Calculated properties

TeMoO$_{6}$ in P4/mmm, no. 123 was studied in PBE, where its formation energy equals -1.3 eV per atom.
Within PBE, MgGeN2 in R3m (remark: doubtful: it includes the strain energy of another functional's geometry) is found to have a formation energy of -0.3 eV per atom.
Cu2ZnSnS3Se in C2 was studied in r²SCAN+D3(BJ) (remark: doubtful: it includes the strain energy of another functional's geometry), where its formation energy equals -0.6 eV per atom.
Within SevenNet-0 (machine-learned potential), MnFe2Ni in P3m1 is found to have a formation energy of 0.0 eV per atom.
ruthenium antimonide (RuSb$_{4}$) in P-1, no. 2 was studied in PBE (remark: doubtful: it includes the strain energy of another functional's geometry), where its formation energy equals 0.0 eV per atom.
Al$_{2}$CdGeO$_{6}$ in R3, no. 146 was studied in PBE, where its formation energy equals -2.1 eV per atom.
Within PBE, ordered Hf$_{0.25}$Zr$_{0.75}$O$_{2}$ in P1, no. 1 (remark: doubtful: it includes the strain energy of another functional's geometry) is found to have a formation energy of -3.5 eV per atom.
Within PET-OMat-S+D3(BJ) (machine-learned potential), Hf5S8Se2 in P-3m1 is found to have a formation energy of -1.6 eV per atom.
Fe6PtGe in P4/mmm was studied in SevenNet-l3i5 (machine-learned potential) (remark: doubtful: it relaxed to a cell whose proportions differ from the given one's by over 8%), where its formation energy equals -0.2 eV per atom.
Within revTPSS, InSn in P63/mmc is found to have a formation energy of 0.1 eV per atom.
Within r2SCAN, FeB-type zirconium monosilicide is found to have a formation energy of -1.0 eV per atom. As measured, it has a formation enthalpy of -37 kcal/mol (FeB type, 298 K).
PtSnS$_{2}$Se$_{2}$ in Pm, no. 6 was studied in PBE+D3(BJ), where its formation energy equals -0.4 eV per atom.